Calculated properties

AuKS (space group Cmcm), (100)-oriented surface, 6.3 Å thin film
functional: r²SCAN+D4
surface energy: 0.28 J/m2

Al2As2InP (space group I-4m2), (100)-oriented surface, 8.1 Å thin film
functional: DFT-PBEsol
surface energy: 0.74 J/m2

TiCoSi (space group Pnma), (010) surface, 7.3 Å film
functional: DFT-PBEsol
surface energy: 2.88 J/m2

BeHgZnTe3 (space group Cm), (010) surface, 6.4 Å film
functional: PET-OMAD-S (machine-learned potential)
surface energy: 0.30 J/m2

AgIn (space group P-6m2), (11-20)-oriented surface, 9.5 Å thin film
functional: DFT-PBEsol
surface energy: 0.55 J/m2

scandia (space group R-3c), (0001)-oriented surface, 9.6 Å thin film
functional: PET-OMat-S+D3(BJ) (machine-learned potential)
surface energy: 1.63 J/m2

α-gallium(III) oxide (space group R-3c), (0001)-oriented surface, 9.1 Å thin film
functional: revTPSS
remark: doubtful: it includes the strain energy of another functional's geometry
surface energy: 1.06 J/m2

CSi9 (space group R3m), (11-20)-oriented surface, 5.5 Å thin film
functional: DFT-PBEsol
surface energy: 1.14 J/m2

vaesite (nickel disulfide), (110)-oriented surface, 3.9 Å thin film
functional: DFT-r2SCAN
remark: doubtful: it includes the strain energy of another functional's geometry
surface energy: 0.63 J/m2

GePtRuSi (space group P2_1), (001)-oriented surface, 4.9 Å thin film
functional: DFT-r2SCAN
surface energy: 1.55 J/m2

ordered Zr0.5Ti0.5O2 (space group P2/c), (001)-oriented surface, 7.7 Å thin film
functional: DFT-PBE
surface energy: 0.95 J/m2

Cu5Ni (space group C2/m), (010)-oriented surface, 11.3 Å thin film
functional: SevenNet-0 (machine-learned potential)
surface energy: 1.54 J/m2

COSc2 (space group P-6m2), (11-20)-oriented surface, 5.7 Å thin film
functional: DFT-PBE
remark: doubtful: it includes the strain energy of another functional's geometry
surface energy: 1.21 J/m2

AgSbSeTe (space group P3m1), (11-20)-oriented surface, 6.4 Å thin film
functional: DFT-PBE
surface energy: 0.23 J/m2

CrW4 (space group R-3m), (0001)-oriented surface, 4.5 Å thin film
functional: PET-OMat-S (machine-learned potential)
surface energy: 3.58 J/m2

GaInNSb (space group P3m1), (11-20)-oriented surface, 7.7 Å thin film
functional: PET-OMat-S (machine-learned potential)
surface energy: 0.12 J/m2

ordered In0.5Ga0.5As0.5Sb0.5 (space group P3m1), (11-20)-oriented surface, 8.7 Å thin film
functional: PET-OMat-S (machine-learned potential)
surface energy: 0.24 J/m2

rock-salt zirconium mononitride (space group Fm-3m), (110)-oriented surface, 9.7 Å thin film
functional: PW91
remark: doubtful: it includes the strain energy of another functional's geometry
surface energy: 2.55 J/m2

B4CoMn (space group Pmm2), (110)-oriented surface, 7.1 Å thin film
functional: DFT-PBEsol
remark: doubtful
surface energy: 2.66 J/m2

perovskite calcium ruthenium trioxide, (100)-oriented surface, 8.3 Å thin film
functional: DFT-r2SCAN
surface energy: 1.44 J/m2

MgCuO3 (space group R-3), (0001) surface, 13.7 Å film
functional: r²SCAN+D3(BJ)
remark: doubtful: it includes the strain energy of another functional's geometry
surface energy: 1.08 J/m2

Sc2Ta2GaAs (space group F222), (110) surface, 4.5 Å film
functional: MACE-MPA-0 (machine-learned potential)
surface energy: 1.28 J/m2

TaNbP2 (space group Imm2), (100) surface, 6.7 Å film
functional: DFT-PBE
surface energy: 2.63 J/m2

lutetium nickel borocarbide (space group I4/mmm), (100)-oriented surface, 5.1 Å thin film
functional: DFT-PBEsol
surface energy: 2.57 J/m2